First-principles data

We ran HSE06 on Si substituting for S (site 3 of 3) in Cu3SbS4 (space group Pmn21) (1 in 16) and found that its density of states within about 0.4 eV of the Fermi level is 0.131 states/eV per atom. When a neutral Cu vacancy defect in CuNb5Pt4 (space group P4/mmm, #123) (40-atom cell, from the pure elements) is calculated with r2SCAN (remark: doubtful), the formation energy is 2.3 eV. When Mg2Nb2O7(110) (space group C2/m, #12) (10.4 Å film) is calculated with LDA, the ionization potential is 7.4 eV. We ran HSE06 on a Br-on-I substitution in BaITe (space group C2/m, #12) (1 in 10) and found that its calculated widest gap near the Fermi level is 1.707 eV and its calculated gap between filled and empty levels is 1.707 eV.